DFT results

hydroxylated α-cristobalite SiO₂(101) (single silanols, 4.9 OH/nm²), band of the rock of CH3 bonded to Hf (the lower in wavenumber of 2 such; one mode per cell) at the reacting site after the step O-H* + Hf(MeCp)2Me(OMe) → O-Hf(MeCp)2Me* + MeOH, 1.6 nm² supercell by r2SCAN+rVV10 (remark: not checked against measurements; the product may have lower forms) -> IR intensity per cell with the field normal to the surface 4.0 km/mol